Simulation summary

A-lanthanum(III) oxide, defect pair of substitutional Al on the La site and substitutional Zr on the La site (Al_{La}–Zr_{La}), C1 geometry, q = -1
functional: RPBE at r2SCAN's lattice
mean distance from Al to 4 O neighbours (for the defect's Al): 1.806 Å

wurtzite ZnO [P63mc], Al on Zn's site next to Cu on Zn's site, charge 0, C1 symmetry
functional: PBEsol at r2SCAN's lattice
remark: the structure may be metastable in r2SCAN
mean distance from Al to 4 O neighbours (for the defect's Al): 1.798 Å